First-principles data

| Crystal | Space group | Theory | Result |
|---|---|---|---|
| Hf4NSe5 | C2/m, No. 12 | r2SCAN | bare conduction-electron plasma energy E_p 2.32 eV; lowest of the three principal unscreened plasma energies 0.95 eV; lowest plasmon energy 20.21 eV; solar absorptance α_s (opaque) 60 %; T_lum (film thickness 10 nm) 30 %; hyperbolic spectral bandwidth Δ(ħω) 0.62 eV |
| La2IrCu3Ga4 | P-4m2, No. 115 | r2SCAN | bare conduction-electron plasma energy E_p 3.98 eV; lowest of the three principal unscreened plasma energies 2.64 eV; lowest plasmon energy 13.52 eV; localized surface plasmon resonance quality factor −ε_1/ε_2 at 633 nm 0.47; solar absorptance α_s (opaque) 36 %; T_lum (film thickness 10 nm) 30 % |
| Pd8Cu2Sn | C2/m, No. 12 | r2SCAN | bare conduction-electron plasma energy E_p 4.14 eV; lowest of the three principal unscreened plasma energies 3.74 eV; localized surface plasmon resonance quality factor −ε_1/ε_2 at 633 nm 0.47; solar absorptance α_s (opaque) 33 %; T_lum (film thickness 10 nm) 25 %; hyperbolic spectral bandwidth Δ(ħω) 0.00 eV |
| ZrAuZn3 | P2_1/m, No. 11 | r2SCAN | bare conduction-electron plasma energy E_p 3.44 eV; lowest of the three principal unscreened plasma energies 2.79 eV; lowest plasmon energy 13.47 eV; localized surface plasmon resonance quality factor −ε_1/ε_2 at 633 nm 0.11; solar absorptance α_s (opaque) 42 %; T_lum (film thickness 10 nm) 27 % |
| Ti2Rh5Ge | Pbam, No. 55 | r2SCAN | bare conduction-electron plasma energy E_p 2.63 eV; lowest of the three principal unscreened plasma energies 1.97 eV; lowest plasmon energy 22.44 eV; solar absorptance α_s (opaque) 42 %; T_lum (film thickness 10 nm) 11 %; hyperbolic spectral bandwidth Δ(ħω) 0.00 eV |
| SrYCu2 | Amm2 | r2SCAN | bare conduction-electron plasma energy E_p 3.43 eV; lowest of the three principal unscreened plasma energies 3.15 eV; lowest plasmon energy 6.10 eV; localized surface plasmon resonance quality factor −ε_1/ε_2 at 633 nm 1.1; solar absorptance α_s (opaque) 36 %; T_lum (film thickness 10 nm) 45 % |
| Y3SbSe2 | Immm, No. 71 | r²SCAN+rVV10 | bare conduction-electron plasma energy E_p 5.02 eV; lowest of the three principal unscreened plasma energies 4.63 eV; lowest plasmon energy 16.58 eV; solar absorptance α_s (opaque) 49 %; T_lum (film thickness 10 nm) 70 %; hyperbolic spectral bandwidth Δ(ħω) 0.00 eV |
| Sc2RhGa2 | P4/mbm, No. 127 | r2SCAN | bare conduction-electron plasma energy E_p 3.37 eV; lowest of the three principal unscreened plasma energies 2.13 eV; lowest plasmon energy 15.29 eV; solar absorptance α_s (opaque) 44 %; T_lum (film thickness 10 nm) 22 %; hyperbolic spectral bandwidth Δ(ħω) 0.00 eV |
| RhCuZn4 | Cmcm, No. 63 | r2SCAN | bare conduction-electron plasma energy E_p 5.67 eV; lowest of the three principal unscreened plasma energies 5.22 eV; lowest plasmon energy 14.18 eV; localized surface plasmon resonance quality factor −ε_1/ε_2 at 633 nm 0.54; solar absorptance α_s (opaque) 33 %; T_lum (film thickness 10 nm) 32 % |
| ScHf3Zr2N6 | C2/m, No. 12 | r2SCAN | bare conduction-electron plasma energy E_p 5.91 eV; lowest of the three principal unscreened plasma energies 4.81 eV; lowest plasmon energy 3.06 eV; width of the transparency window above the plasmon 0.00 eV; localized surface plasmon resonance quality factor −ε_1/ε_2 at 633 nm 4.7; solar absorptance α_s (opaque) 17 % |
| Sc5Zn4Al | P4/mmm | r2SCAN | bare conduction-electron plasma energy E_p 3.91 eV; lowest of the three principal unscreened plasma energies 3.42 eV; lowest plasmon energy 13.61 eV; solar absorptance α_s (opaque) 47 %; T_lum (film thickness 10 nm) 26 %; hyperbolic spectral bandwidth Δ(ħω) 0.00 eV |
| HfPd8Al2 | Immm, No. 71 | r2SCAN | bare conduction-electron plasma energy E_p 4.33 eV; lowest of the three principal unscreened plasma energies 3.88 eV; localized surface plasmon resonance quality factor −ε_1/ε_2 at 633 nm 0.06; solar absorptance α_s (opaque) 42 %; T_lum (film thickness 10 nm) 23 %; hyperbolic spectral bandwidth Δ(ħω) 0.00 eV |
| LaFe6Si6 | P6/mmm, No. 191 | r2SCAN | bare conduction-electron plasma energy E_p 2.04 eV; lowest of the three principal unscreened plasma energies 1.69 eV; lowest plasmon energy 17.30 eV; solar absorptance α_s (opaque) 47 %; T_lum (film thickness 10 nm) 22 %; hyperbolic spectral bandwidth Δ(ħω) 0.00 eV |
| Y2TaMnSi2 | P-4m2, No. 115 | r2SCAN | bare conduction-electron plasma energy E_p 2.25 eV; lowest of the three principal unscreened plasma energies 2.11 eV; lowest plasmon energy 16.19 eV; solar absorptance α_s (opaque) 51 %; T_lum (film thickness 10 nm) 30 %; hyperbolic spectral bandwidth Δ(ħω) 0.00 eV |
| Ti6OS2 | C2/m | r2SCAN | bare conduction-electron plasma energy E_p 2.26 eV; lowest plasmon energy 19.96 eV; localized surface plasmon resonance quality factor −ε_1/ε_2 at 633 nm 0.05; solar absorptance α_s (opaque) 40 %; T_lum (film thickness 10 nm) 20 %; hyperbolic spectral bandwidth Δ(ħω) 0.00 eV |
| V5SiB2 | I4/mcm, No. 140 | r2SCAN | bare conduction-electron plasma energy E_p 3.04 eV; lowest of the three principal unscreened plasma energies 2.93 eV; lowest plasmon energy 22.36 eV; solar absorptance α_s (opaque) 44 %; T_lum (film thickness 10 nm) 22 %; hyperbolic spectral bandwidth Δ(ħω) 0.00 eV |
| ScVP | P4/nmm | r2SCAN | bare conduction-electron plasma energy E_p 3.66 eV; lowest of the three principal unscreened plasma energies 2.83 eV; lowest plasmon energy 19.02 eV; solar absorptance α_s (opaque) 46 %; T_lum (film thickness 10 nm) 28 %; hyperbolic spectral bandwidth Δ(ħω) 0.00 eV |
| CaIrGa3Al | Pmma, No. 51 | r2SCAN | bare conduction-electron plasma energy E_p 3.80 eV; lowest of the three principal unscreened plasma energies 3.09 eV; lowest plasmon energy 14.68 eV; solar absorptance α_s (opaque) 47 %; T_lum (film thickness 10 nm) 15 %; hyperbolic spectral bandwidth Δ(ħω) 0.00 eV |
| K2FeIrO6 | Fm-3m, No. 225 | r²SCAN+U | bare conduction-electron plasma energy E_p 1.80 eV; lowest plasmon energy 0.58 eV; width of the transparency window above the plasmon 0.00 eV; solar absorptance α_s (opaque) 66 %; T_lum (film thickness 10 nm) 46 %; interband ε_2 averaged over 800–2500 nm 9.4 |
| TiWMn2 | P4/mmm, No. 123 | r2SCAN | bare conduction-electron plasma energy E_p 4.13 eV; lowest of the three principal unscreened plasma energies 3.83 eV; lowest plasmon energy 17.00 eV; solar absorptance α_s (opaque) 41 %; T_lum (film thickness 10 nm) 9 %; hyperbolic spectral bandwidth Δ(ħω) 0.00 eV |
| LiRh3Cd4 | I4/mmm | r2SCAN | bare conduction-electron plasma energy E_p 4.86 eV; lowest of the three principal unscreened plasma energies 4.56 eV; lowest plasmon energy 10.83 eV; localized surface plasmon resonance quality factor −ε_1/ε_2 at 633 nm 0.50; solar absorptance α_s (opaque) 40 %; T_lum (film thickness 10 nm) 35 % |
| SrPdSn2 | R-3m, No. 166 | r2SCAN | bare conduction-electron plasma energy E_p 4.51 eV; lowest of the three principal unscreened plasma energies 3.45 eV; lowest plasmon energy 12.00 eV; localized surface plasmon resonance quality factor −ε_1/ε_2 at 633 nm 0.02; solar absorptance α_s (opaque) 51 %; T_lum (film thickness 10 nm) 36 % |
| La4PdZn | F-43m, No. 216 | r2SCAN | bare conduction-electron plasma energy E_p 1.34 eV; lowest plasmon energy 10.63 eV; localized surface plasmon resonance quality factor −ε_1/ε_2 at 633 nm 0.76; solar absorptance α_s (opaque) 33 %; T_lum (film thickness 10 nm) 26 %; interband ε_2 averaged over 800–2500 nm 60 |
| Sc3Ni2Zn | P4/mmm, No. 123 | r2SCAN | bare conduction-electron plasma energy E_p 4.98 eV; lowest of the three principal unscreened plasma energies 3.50 eV; lowest plasmon energy 13.54 eV; localized surface plasmon resonance quality factor −ε_1/ε_2 at 633 nm 0.05; solar absorptance α_s (opaque) 42 %; T_lum (film thickness 10 nm) 47 % |